[optPBE-vdW] NaAlSe2 (space group I4/mcm): isotropic shear modulus μ (Hill approximation) = 10.45 GPa, modulus of elasticity (Hill average) = 28.11 GPa, elastic constant C11 = 34.40 GPa, elastic constant C12 = 32.76 GPa, elastic constant C13 = 10.76 GPa
[PET-OMat-S (machine-learned potential)] Ga2Al5As4Sb3 (space group R3m): isotropic shear modulus μ (Hill approximation) = 32.64 GPa, modulus of elasticity (Hill average) = 81.83 GPa, elastic constant C11 = 101.8 GPa, elastic constant C12 = 33.03 GPa, elastic constant C13 = 28.52 GPa, elastic constant C33 = 115.0 GPa
[rev-vdW-DF2] ScSeCl (space group Pmmn): isotropic shear modulus μ (Hill approximation) = 17.76 GPa, modulus of elasticity (Hill average) = 44.74 GPa, median energy of optical excitations = 4.415 eV, VRH Poisson's ratio = 0.260
[MACE-MPA-0 (machine-learned potential)] Mg3CdPbSeTe4 (space group Cm): isotropic shear modulus μ (Hill approximation) = 7.44 GPa, modulus of elasticity (Hill average) = 20.61 GPa, VRH Poisson's ratio = 0.386, longitudinal acoustic velocity (polycrystalline average) = 2.971 km s⁻¹, polycrystalline shear wave velocity = 1.282 km s⁻¹, θD from elastic constants = 130.6 K